Calculated properties

Crystal  Space group  Theory  Interband ε2 (3 eV)  Interband ε2 (5 eV)
CuAu6Al  I4/mmm  r²SCAN  8.4  4.7
ZrTi4Ru  C2/m  r²SCAN  20  10